First-principles data

At the HSE06 level, a film, in (110) orientation, of ZnRhRuTi (about 8 Å thick, with Pd for the outermost Rh) (remark: doubtful) shows an electronic density of states near the Fermi level (within about 0.2 eV) of 0.430 states/eV per atom.

At the r2SCAN level, a film, in (110) orientation, of Ag$_{2}$Ta$_{3}$ (about 7 Å thick, with Cu for the outermost Ag) shows an electronic density of states near the Fermi level (within about 0.2 eV) of 0.663 states/eV per atom.

According to r2SCAN+D4, a neutral Zn vacancy (site 2 of 3) in Mg3Cd2Zn3S8 (Pm) (32-atom cell, from the pure elements) (remark: doubtful: the cell, or its vacuum, may be too small for this result) has a defect formation enthalpy ΔH$_{f}$ of 3.99 eV.

At the PBEsol level, the (100) surface of tetragonal Pt$_{4}$Si (P4/nmm) (3.9 Å film) (remark: doubtful) shows an electronic density of states near the Fermi level (within about 0.2 eV) of 0.814 states/eV per atom.

At the r2SCAN level, the (100) surface of tetragonal PdSr$_{2}$ (I4/mcm) (14.9 Å film) shows a mean nearest-neighbour (NN) spacing of 3.045 angstrom, a film thickness measured between the outermost atomic centers of 14.03 angstrom and a shortest nearest-neighbor distance of 2.975 angstrom.

At the PET-MAD-S 1.6 (machine-learned potential) level, monoclinic ordered LuAl$_{0.25}$Ga$_{0.75}$C (Cm) shows a formation energy of -0.53 eV/atom.

At the HSE06 level, a V$_\text{Na}^{0}$ center (site 2 of 3) in rhombohedral HgNa$_{3}$F$_{6}$ (R3) (30-atom cell) (remark: doubtful: the average over energy may be far from the value at the Fermi level itself, and can even change the other way) shows an electronic density of states near the Fermi level (within about 0.4 eV) of 0.557 states/eV per atom.

At the HSE12s level, the (110) surface of tetragonal Al$_{5}$CuPtCo (P4mm) (4.0 Å film) shows a net spin moment of 0.26 μB/atom.

According to MACE-MPA-0 (machine-learned potential), Sr2Au2PAs (P-6m2) (remark: without LO-TO splitting) has a top zone-centre optical mode of 176 cm-1.

According to r2SCAN, orthorhombic In$_{2}$Ce$_{2}$La (Imm2) has a net spin moment of 0.38 μB/atom.

According to PET-OMAD-S (machine-learned potential), an I$_\text{Te}$ center in rhombohedral Pd$_{2}$Te$_{3}$ (R$\bar{3}$c) (1 in 18) has a substitutional energy of 0.10 eV.

According to LDA, a Ni$_\text{Ge}$ center in trigonal Al$_{3}$CuMg$_{3}$Ge$_{2}$ (P31m) (1 in 6) has an electronic density of states near the Fermi level (within about 0.4 eV) of 0.281 states/eV per atom.

According to HSE06, the (100) surface of tetragonal SnNbHf (I4/mmm) (6.0 Å film) has a calculated bandgap of 0.00 eV.

According to SevenNet-l3i5 (machine-learned potential), the (11$\bar{2}$0) surface of hexagonal TiSe (P$\bar{6}$m2) (10.1 Å film) has a surface energy σ of 0.89 J m-2.

At the SevenNet-l3i5+D3(BJ) (machine-learned potential) level, a 2D sheet of monoclinic ordered MoS$_{1.5}$Te$_{0.5}$ (C2/m) (1 layer) shows a cleavage energy of 0.50 J m-2.

At the r2SCAN level, a V$_\text{Sr}^{0}$ center in orthorhombic AlSr (Cmcm) (32-atom cell, Al-rich) shows a defect formation enthalpy ΔH$_{f}$ of 0.59 eV.